Computed values

## amorphous In-Ga-Zn oxide (In:Ga:Zn = 2:1:2), In atom (bonded to 5 O; to 6 O without the defect; 3.15 Å from the defect) at interstitial H (charge -1; as a hydroxyl; nearest metals Zn at 2.4 Å, Zn at 2.4 Å, Zn at 2.6 Å, In at 2.9 Å and In at 3.0 Å)
HSE06 on r²SCAN geometries results
remark: such values missed their lab check, which had only other elements; a learned potential made the glass; it may ionize in a larger cell; metals trap two of the electrons, and in HSE06 such forms are almost never as stable as charge +1; includes a lasting rearrangement of the glass
indium-115 quadrupolar coupling C_Q: 257 MHz

## amorphous In-Ga-Zn oxide (In:Ga:Zn = 4:1:1), In atom (bonded to 5 O; 3.18 Å from the defect) at interstitial H (charge -1; as a hydroxyl; nearest metals Ga at 2.5 Å, In at 2.6 Å, In at 2.7 Å, Ga at 2.8 Å and In at 3.1 Å)
LAK on r²SCAN geometries results
remark: such values missed their lab check, which had only other elements; a learned potential made the glass; metals trap two of the electrons, and in HSE06 such forms are almost never as stable as charge +1; includes a lasting rearrangement of the glass
indium-115 quadrupolar coupling C_Q: 298 MHz

## reduced-density amorphous InGaZnO4 (ρ = 5.53 g cm⁻³), In atom (bonded to 5 O and 1 H; to 6 O without the defect; 1.97 Å from the defect) at an O vacancy holding one H (charge -1; as H on metal; the missing O was bonded to 3 In and 1 Zn; nearest metals In at 1.7 Å, Zn at 2.0 Å, In at 2.5 Å, In at 2.7 Å and In at 2.8 Å)
LAK on r²SCAN geometries results
remark: such values missed their lab check, which had only other elements; a learned potential made the glass; it may ionize in a larger cell; metals trap two of the electrons, and in HSE06 such forms are almost never as stable as charge +1
indium-115 quadrupolar coupling C_Q: -163 MHz

## In2O3 with an amorphous structure, In atom (bonded to 6 O; 3.73 Å from the defect) at an O vacancy (charge 0; the missing O was bonded to 4 In; nearest metals In at 1.8 Å, In at 2.0 Å, In at 2.6 Å, In at 3.0 Å and In at 3.7 Å)
DFT-r2SCAN results
remark: such values missed their lab check, which had only other elements; a learned potential made the glass; it may ionize in a larger cell
indium-115 quadrupolar coupling C_Q: -174 MHz
EFG asymmetry parameter η: 0.73

## amorphous In-Ga-O with In:Ga = 1:1, In atom (bonded to 5 O at 2.08 to 2.19 Å), pristine structure from quench run 4
r²SCAN with semicore states results
remark: such values missed their lab check, which had only other elements; a learned potential made the glass
indium-115 quadrupolar coupling C_Q: 156 MHz

## amorphous multicomponent oxide with In, Ga and Zn cations in a mole ratio of 10:1:1, In atom (bonded to 4 O and 1 H; to 5 O without the defect; 2.23 Å from the defect) at an O vacancy holding two H (charge +2; as one H on metal and a hydroxyl; the missing O was bonded to 2 In, 1 Ga and 1 Zn; nearest metals In at 2.1 Å, Zn at 2.2 Å, In at 2.2 Å, Ga at 2.4 Å and Ga at 3.7 Å)
DFT-r2SCAN results
remark: such values missed their lab check, which had only other elements; a learned potential made the glass
indium-115 quadrupolar coupling C_Q: 270 MHz
EFG asymmetry parameter η: 0.26

## amorphous In-Zn oxide (In:Zn = 1:2), In atom (bonded to 5 O at 2.03 to 2.32 Å), defect-free, quenched sample 1
DFT-r2SCAN results
remark: such values missed their lab check, which had only other elements; a learned potential made the glass; the sign means little, as η is near 1
indium-115 quadrupolar coupling C_Q: -310 MHz
EFG asymmetry parameter η: 0.91

## amorphous multicomponent oxide with In, Ga and Zn cations in a mole ratio of 2:2:1, In atom (bonded to 4 O; 3.78 Å from the defect) at interstitial H (charge -1; as H on metal; nearest metals In at 1.7 Å, In at 3.1 Å, In at 3.2 Å, Ga at 3.4 Å and Ga at 3.5 Å)
HSE06 on r²SCAN geometries results
remark: such values missed their lab check, which had only other elements; a learned potential made the glass; usually not the lowest form at this charge; includes a lasting rearrangement of the glass
indium-115 quadrupolar coupling C_Q: 259 MHz

## amorphous multicomponent oxide with In, Ga and Zn cations in a mole ratio of 4:2:3, In atom (bonded to 6 O; 3.95 Å from the defect) at interstitial H (charge +1; as a hydroxyl; nearest metals In at 2.6 Å, In at 2.6 Å, In at 2.7 Å, Ga at 2.8 Å and In at 3.0 Å)
HSE06 on r²SCAN geometries results
remark: such values missed their lab check, which had only other elements; a learned potential made the glass
indium-115 quadrupolar coupling C_Q: -174 MHz

## amorphous multicomponent oxide with In, Ga and Zn cations in a mole ratio of 2:1:1, In atom (neighbours O at 2.05, 2.07, 2.11 and 2.31 Å; H at 1.88 Å; nearest metal Ga at 3.12 Å; 1.88 Å from the defect) at an O vacancy holding one H (charge +1; as H on metal; the missing O was bonded to 4 In; nearest metals In at 2.0 Å, In at 2.3 Å, In at 2.5 Å, In at 2.7 Å and In at 3.6 Å)
HSE06 on r²SCAN geometries results
remark: such values missed their lab check, which had only other elements; a learned potential made the glass
indium-115 quadrupolar coupling C_Q: -144 MHz
EFG asymmetry parameter η: 0.71

## amorphous In-Zn-O with In:Zn = 2:1, In atom (bonded to 5 O at 2.07 to 2.20 Å), pristine structure from quench run 1
HSE06 on r²SCAN geometries results
remark: such values missed their lab check, which had only other elements; a learned potential made the glass
indium-115 quadrupolar coupling C_Q: 149 MHz

## amorphous multicomponent oxide with In, Ga and Zn cations in a mole ratio of 2:1:3, In atom (bonded to 4 O and 1 H; to 5 O without the defect; 2.05 Å from the defect) at an O vacancy holding one H (charge -1; as H on metal; the missing O was bonded to 2 In, 1 Ga and 1 Zn; nearest metals In at 2.1 Å, Zn at 2.1 Å, Ga at 2.1 Å, In at 2.2 Å and Zn at 3.3 Å)
DFT-r2SCAN results
remark: such values missed their lab check, which had only other elements; a learned potential made the glass; metals trap two of the electrons, and in HSE06 such forms are almost never as stable as charge +1; includes a lasting rearrangement of the glass
indium-115 quadrupolar coupling C_Q: -332 MHz
EFG asymmetry parameter η: 0.12

## amorphous multicomponent oxide with In, Ga and Zn cations in a mole ratio of 1:2:1, In atom (bonded to 5 O; 2.63 Å from the defect) at an O vacancy (charge 0; the missing O was bonded to 3 In; nearest metals In at 1.8 Å, In at 2.0 Å, In at 2.6 Å, Ga at 3.4 Å and Ga at 4.0 Å)
DFT-r2SCAN results
remark: such values missed their lab check, which had only other elements; a learned potential made the glass; includes a lasting rearrangement of the glass
indium-115 quadrupolar coupling C_Q: -282 MHz
EFG asymmetry parameter η: 0.87

## amorphous multicomponent oxide with In, Ga and Zn cations in a mole ratio of 3:1:2, In atom (bonded to 5 O; 3.91 Å from the defect) at an O vacancy holding one H (charge +1; as H on metal; the missing O was bonded to 4 In; nearest metals In at 2.1 Å, In at 2.3 Å, In at 2.3 Å, In at 2.5 Å and Ga at 3.5 Å)
HSE06 on r²SCAN geometries results
remark: such values missed their lab check, which had only other elements; a learned potential made the glass
indium-115 quadrupolar coupling C_Q: -188 MHz

## amorphous multicomponent oxide with In, Ga and Zn cations in a mole ratio of 1:1:4, In atom (bonded to 6 O; 3.33 Å from the defect) at an O vacancy holding one H (charge -1; as H on metal; the missing O was bonded to 1 In, 1 Ga and 1 Zn; nearest metals Ga at 2.0 Å, In at 2.1 Å, Zn at 2.4 Å, In at 3.2 Å and Zn at 3.5 Å)
HSE06 on r²SCAN geometries results
remark: such values missed their lab check, which had only other elements; a learned potential made the glass; it may ionize in a larger cell; metals trap two of the electrons, and in HSE06 such forms are almost never as stable as charge +1
indium-115 quadrupolar coupling C_Q: -251 MHz

## amorphous In-Ga-O with In:Ga = 3:1, In atom (neighbours O at 2.07, 2.10, 2.11, 2.19 and 2.23 Å; nearest metal In at 3.22 Å; 2.44 Å from the defect) at interstitial H (charge +1; as a hydroxyl; nearest metals In at 2.4 Å, Ga at 2.6 Å, In at 2.7 Å, In at 2.9 Å and Ga at 3.2 Å)
HSE06 on r²SCAN geometries results
remark: such values missed their lab check, which had only other elements; a learned potential made the glass
indium-115 quadrupolar coupling C_Q: -106 MHz
EFG asymmetry parameter η: 0.72

## amorphous In-Zn-O with In:Zn = 5:1, In atom (bonded to 6 O; 3.99 Å from the defect) at an O vacancy (charge 0; the missing O was bonded to 4 In; nearest metals In at 2.0 Å, In at 2.1 Å, In at 2.3 Å, In at 2.4 Å and In at 3.5 Å)
DFT-r2SCAN results
remark: such values missed their lab check, which had only other elements; a learned potential made the glass; it may ionize in a larger cell
indium-115 quadrupolar coupling C_Q: -141 MHz
EFG asymmetry parameter η: 0.76

## amorphous In-Zn oxide (In:Zn = 1:3), In atom (bonded to 5 O; to 6 O without the defect; 2.46 Å from the defect) at an O vacancy holding one H (charge -1; as H on metal; the missing O was bonded to 1 In and 3 Zn; nearest metals Zn at 2.0 Å, Zn at 2.1 Å, Zn at 2.4 Å, In at 2.5 Å and Zn at 3.1 Å)
LAK on r²SCAN geometries results
remark: such values missed their lab check, which had only other elements; a learned potential made the glass; it may ionize in a larger cell; metals trap two of the electrons, and in HSE06 such forms are almost never as stable as charge +1; includes a lasting rearrangement of the glass
indium-115 quadrupolar coupling C_Q: 324 MHz

## amorphous multicomponent oxide with In, Ga and Zn cations in a mole ratio of 5:1:6, In atom (bonded to 5 O; to 6 O without the defect; 3.68 Å from the defect) at an O vacancy (charge +2; the missing O was bonded to 1 In, 1 Ga and 1 Zn; nearest metals Zn at 2.4 Å, Ga at 2.7 Å, In at 2.8 Å, Zn at 3.2 Å and Zn at 3.3 Å)
HSE06 on r²SCAN geometries results
remark: such values missed their lab check, which had only other elements; a learned potential made the glass
indium-115 quadrupolar coupling C_Q: 146 MHz

## amorphous multicomponent oxide with In, Ga and Zn cations in a mole ratio of 5:1:3, In atom (bonded to 6 O at 2.13 to 2.27 Å) (the lower in coupling of 2 such), pristine structure from quench run 2
r²SCAN with semicore states results
remark: such values missed their lab check, which had only other elements; a learned potential made the glass
indium-115 quadrupolar coupling C_Q: -162 MHz

## amorphous multicomponent oxide with In, Ga and Zn cations in a mole ratio of 2:3:1, In atom (bonded to 4 O at 2.05 to 2.07 Å), pristine structure from quench run 2
DFT-r2SCAN results
remark: such values missed their lab check, which had only other elements; a learned potential made the glass
indium-115 quadrupolar coupling C_Q: -191 MHz
EFG asymmetry parameter η: 0.70

## amorphous In-Ga-Zn oxide (In:Ga:Zn = 3:2:1), In atom (bonded to 6 O at 2.12 to 2.27 Å), defect-free, quenched sample 2
LAK on r²SCAN geometries results
remark: such values missed their lab check, which had only other elements; a learned potential made the glass
indium-115 quadrupolar coupling C_Q: 155 MHz

## amorphous In-Ga-Zn oxide (In:Ga:Zn = 3:1:1), In atom (bonded to 6 O at 2.14 to 2.50 Å), defect-free, quenched sample 1
r²SCAN with semicore states results
remark: such values missed their lab check, which had only other elements; a learned potential made the glass; the sign means little, as η is near 1
indium-115 quadrupolar coupling C_Q: 232 MHz

## amorphous In-Ga-O with In:Ga = 1:2, In atom (bonded to 5 O; to 6 O without the defect; 2.30 Å from the defect) at an O vacancy (charge 0; the missing O was bonded to 2 In and 2 Ga; nearest metals Ga at 1.5 Å, In at 1.9 Å, In at 2.3 Å, Ga at 2.5 Å and Ga at 3.4 Å)
HSE06 on r²SCAN geometries results
remark: such values missed their lab check, which had only other elements; a learned potential made the glass
indium-115 quadrupolar coupling C_Q: 294 MHz